Computed values

[optB88-vdW on rev-vdW-DF2 geometries] bare tetragonal SrTiO3(001), SrO-ended, ordered monolayer of the carboxylic acid C19H38O2 (R-COOH → RCOO* + H*, R = octadecyl, H* on a surface anion), molecular coverage 3.3 nm⁻², 1 per periodic cell (remark: not checked against measurements): reaction energy per molecule (from the uncoated surface and the gas, negative if favourable) = -4.48 eV
[BEEF-vdW on rev-vdW-DF2 geometries] adsorbate-free Ta(110) surface, ordered monolayer of the phosphonic acid C2H7O3P (R-PO(OH)2 → RPO3H* + ½ H2, R = ethyl), molecular coverage 4.35 nm⁻², 1 per periodic cell (remark: not checked against measurements): reaction energy per molecule (from the uncoated surface and the gas, negative if favourable) = -2.79 eV, work function of the uncoated surface = 5.01 eV
[optB88-vdW on rev-vdW-DF2 geometries] adsorbate-free Ag(111) surface, ordered monolayer of the thiol C7H8S (R-SH → RS* + ½ H2, R = benzyl), molecular coverage 3.47 nm⁻², 1 per periodic cell (remark: not checked against measurements; without the metal adatoms that real thiolates bind): reaction energy per molecule (from the uncoated surface and the gas, negative if favourable) = -1.16 eV
[r2SCAN+rVV10 on rev-vdW-DF2 geometries] uncoated RuAl(110) substrate, ordered monolayer of the carboxylic acid C12H25NO2 (R-COOH → RCOO* + ½ H2, R = 11-aminoundecyl), molecular coverage 5.32 nm⁻², 2 per periodic cell (remark: not checked against measurements; r2SCAN+rVV10's magnetism here may be an artefact): reaction energy per molecule (from the uncoated surface and the gas, negative if favourable) = -2.44 eV, work function of the uncoated surface = 4.81 eV
[BEEF-vdW on rev-vdW-DF2 geometries] bare rutile TiO2(110), ordered monolayer of the alcohol C8H18O (R-OH → RO* + H*, R = octyl, H* on a surface anion), 5.23 molecules per nm², 2 per cell (remark: not checked against measurements; sensitive to the slab's thickness; protons moved, so the layer isn't quite the equation's product): reaction energy per molecule (from the uncoated surface and the gas, negative if favourable) = -1.00 eV
[BEEF-vdW on rev-vdW-DF2 geometries] bare monoclinic ZrO2(001), ordered monolayer of the carboxylic acid C13H26O2 (R-COOH → RCOO* + H*, R = dodecyl, H* on a surface anion), 3.73 molecules per nm², 1 per cell (remark: not checked against measurements; the surface may rebuild to a lower form; includes a rearrangement of the surface): reaction energy per molecule (from the uncoated surface and the gas, negative if favourable) = -2.31 eV
[rev-vdW-DF2] pristine (1-102) face of the α polymorph of Al₂O₃, ordered monolayer of the thiol C12H26S (R-SH → RS* + H*, R = dodecyl, H* on a surface anion), molecular coverage 2.74 nm⁻², 2 per periodic cell (remark: not checked against measurements): reaction energy per molecule (from the uncoated surface and the gas, negative if favourable) = -2.23 eV, reaction energy per area (from the uncoated surface and the gas, negative if favourable) = -6.1 eV/nm²
[r2SCAN+rVV10 on rev-vdW-DF2 geometries] uncoated NiAl(110) substrate, ordered monolayer of the alkyne C14H26 (R-C≡CH → RCC* + ½ H2, R = dodecyl), molecular coverage 3.46 nm⁻², 2 per periodic cell (remark: not checked against measurements): reaction energy per molecule (from the uncoated surface and the gas, negative if favourable) = -2.31 eV, work function of the uncoated surface = 4.87 eV
[BEEF-vdW on rev-vdW-DF2 geometries] bare RuO2(110), ordered monolayer of the carboxylic acid C9H18O2 (R-COOH → RCOO* + H*, R = octyl, H* on a surface anion), 5.1 molecules per nm², 2 per cell (remark: not checked against measurements; r2SCAN+rVV10's magnetism here may be an artefact; not every molecule is bonded to the surface; protons moved, so the layer isn't quite the equation's product; without spin, though the layer may be magnetic): reaction energy per molecule (from the uncoated surface and the gas, negative if favourable) = -1.93 eV
[r2SCAN+rVV10 on rev-vdW-DF2 geometries] adsorbate-free Pt(111) surface, ordered monolayer of the alcohol C4H10O (R-OH → RO* + ½ H2, R = butyl), molecular coverage 5 nm⁻², 1 per periodic cell (remark: not checked against measurements): reaction energy per molecule (from the uncoated surface and the gas, negative if favourable) = 0.02 eV, work function of the uncoated surface = 5.84 eV
[optB88-vdW on rev-vdW-DF2 geometries] adsorbate-free Ir(111) surface, ordered monolayer of the phosphonic acid C6H6F9O3P (R-PO(OH)2 → RPO3H* + ½ H2, R = 1H,1H,2H,2H-perfluorohexyl), molecular coverage 3.14 nm⁻², 2 per periodic cell (remark: not checked against measurements; a thicker slab probably binds a little more strongly): reaction energy per molecule (from the uncoated surface and the gas, negative if favourable) = -2.04 eV
[optB88-vdW on rev-vdW-DF2 geometries] adsorbate-free Ni(111) surface, ordered monolayer of the phosphonic acid C11H25O3P (R-PO(OH)2 → RPO3H* + ½ H2, R = undecyl), molecular coverage 3.21 nm⁻², 1 per periodic cell (remark: not checked against measurements): reaction energy per molecule (from the uncoated surface and the gas, negative if favourable) = -2.76 eV
[BEEF-vdW on rev-vdW-DF2 geometries] pristine (10-10) surface of wurtzite ZnO, ordered monolayer of the carboxylic acid C5H10O2 (R-COOH → RCOO* + H*, R = butyl, H* on a surface anion), molecular coverage 3.98 nm⁻², 2 per periodic cell (remark: not checked against measurements): reaction energy per molecule (from the uncoated surface and the gas, negative if favourable) = -2.12 eV
[r2SCAN+rVV10 on rev-vdW-DF2 geometries] bare Cu(100), ordered monolayer of the thiol C11H22S (R-SH → RS* + ½ H2, R = undec-10-enyl), 4.51 molecules per nm², 2 per cell (remark: not checked against measurements; without the metal adatoms that real thiolates bind): reaction energy per molecule (from the uncoated surface and the gas, negative if favourable) = -2.55 eV